DFT results

* Ca4LaS5 (calcium lanthanum sulfide) (I4/mmm): r2SCAN lanthanum 5d occupation number per atom 2.2, lanthanum 4f occupation number per atom 0.2, La 4f-band center vs. EF (occupied states) -3.46 eV, sulfur 3p occupation number per atom 5.2, S 3p-band center vs. EF (occupied states) -4.36 eV
* Ba2Pt3CuSb4 (barium platinum copper antimonide) (P-4m2): r2SCAN barium 5p occupation number per atom 6.0, Ba 5p-band center vs. EF (occupied states) -13.50 eV, platinum 5d occupation number per atom 9.2, Pt 5d-band center vs. EF (occupied states) -3.44 eV, copper 3d occupation number per atom 9.8, Cu 3d-band center vs. EF (occupied states) -2.83 eV